{"compound": "CaCrO2I", "space_group": "No. 12", "method": "r²SCAN+U shifted to the HSE06 gap", "n(0)": 1.98, "high-frequency relative permittivity": 3.90, "589 nm refractive index": 2.04, "long-wavelength refractive-index anisotropy": 0.056, "refractive-index anisotropy at 589 nm": 0.070, "Abbe number": 20}
{"compound": "Ni4FeS4", "space_group": "No. 121", "method": "r2SCAN", "shortest Ni–S distance [angstrom]": 2.20, "shortest Fe–S distance [angstrom]": 2.23}
{"compound": "LaY3Ga2", "space_group": "No. 26", "method": "r2SCAN", "product of resistivity and electron mean free path along the least favourable axis [×10⁻¹⁶ Ω m²]": 70.1, "current spin polarisation P [%]": 76}
{"compound": "ordered Ba1.5Ca0.5TiO4", "space_group": "No. 164", "method": "r2SCAN", "electron mass m* in the basal (ab) plane [m0]": 1.8, "me* along c [m0]": 1.2}